DFT results

1. Sn2SO2 (Cm, no. 8): r²SCAN+rVV10 calculated bandgap energy 1.57 eV
2. wurtzite magnesium telluride (P63mc, no. 186), -1.5% equibiaxial strain in (0001): PET-OMAD-S+D3(BJ) (machine-learned potential) (remark: without LO-TO splitting) highest-frequency Γ mode without LO–TO splitting 282 cm-1
3. Ga2ZnSiAs4 (I-42m, no. 121): HSE06 hybrid DFT lattice parameter along the a axis 5.658 Å, unit-cell parameter c 11.15 Å, density 4.956 g/cm^3, mean NN distance 2.403 Å, average bond length from As to its 4 closest atoms 2.439 Å
4. TiSe (titanium monoselenide) (P-6m2, no. 187), lattice parameters set to TiS values: DFT (PBEsol) N(E) within ~0.2 eV of E_F 0.171 states/eV per atom, average v_F 2.548 10⁵ m/s